DFT results

orthorhombic YMoN₂ (Pnma) | r2SCAN meta-GGA | ρ: 7.37 g/cm^3 | E_compound − E_competing phases: -60 meV atom⁻¹ | atomization energy per atom: 6.14 eV per atom | electronic density of states at the Fermi level N(EF): 0.08 per eV per atom
Zn2Sn3O8 (C2/m) | Boltzmann equation in r²SCAN | fractional contribution of intermode tunnelling to κph at T = 300 K from the phonon Boltzmann equation in r2SCAN: 1.33 % | highest-to-lowest directional ratio of lattice thermal conductivity κl at 300 K obtained by solving the BTE with r2SCAN force constants: 2.34 | lattice thermal conductivity along the least conductive direction at 300 K (BTE, r2SCAN): 10.28 W/(m K) | r2SCAN Boltzmann-equation mean phonon linewidth relative to frequency at 300 K: 1.22 % | κl,avg at T = 300 K (r²SCAN): 18.6 W/(m K)
CsTlCaO3 (Cmcm) | r2SCAN meta-GGA | ρ: 6.34 g/cm^3 | E_compound − E_competing phases: 7 meV atom⁻¹ | atomization energy per atom: 4.01 eV per atom
tetragonal ErNi₄P₂ (P4₂/mnm) | r2SCAN meta-GGA | e-ph-limited resistivity at 300 K, minimised over current direction: 36.25 μΩ·cm